Simulation summary

According to r²SCAN+rVV10 shifted to the HSE06 gap, tetragonal FrH$_{2}$Rb (P4/mmm) has a long-wavelength refractive index of 1.71, an ε$_{∞}$ of 2.93, a RI at 589 nm of 1.78, a birefringence in the long-wavelength limit of 0.007, a Δn at 589 nm of 0.008 and a V$_{d}$ of 12.